Calculations on rhombohedral AgMo in R-3m, no. 166 with EAM (force field) yield an average volume per atom of 17.4 A^3/atom.
With PET-MAD-S 1.6 (machine-learned potential), we obtain for Na2CdSiS4 in I-42m a formation enthalpy of -1.07 eV per atom.
With r2SCAN+SOC, we obtain for trigonal AuInNi<sub>2</sub>Sn<sub>4</sub> in P-3m1, no. 164 ((11-20) biaxial strain, ε = +0.5%) a computed band gap E<sub>g</sub> of 0.00 eV.
Calculations on monoclinic Br<sub>6</sub>Ge<sub>2</sub>Pb in C2/m, no. 12 with HSE06 (remark: doubtful: the cells may differ in a second way, such as a distortion that only some of them made, so their differences needn't come from the stated change) yield a computed direct band gap of 4.151 eV.
Calculations on C6H18N8O6S2 in P-1 with HSE06+D3 yield a largest N–ligand distance in the first coordination shell of 1.026 Å.
Calculations on orthorhombic InSb in Cmcm, no. 63 with r2SCAN yield a crystal density of 6.831 g/cc, an average distance from each atom to its closest neighbor of 2.968 Å, a lattice parameter a of 6.078 Å, a b of 6.165 Å, a length of lattice vector c of 18.42 Å and a shortest In nearest-neighbor distance of 3.019 Å. Measurements on InSb (phase not stated) find a density of 5.79 g/cm³ (single crystal, 4 K).
With r2SCAN, we obtain for rhombohedral As<sub>7</sub>B<sub>6</sub>Sc in R3, no. 146 (in the AlB<sub>6</sub>As<sub>7</sub> lattice) an incompressibility of 131 GPa.
With SevenNet-l3i5 (machine-learned potential), we obtain for RhGe in F-43m a total energy with respect to the Pnma structure of 667.1 meV atom⁻¹.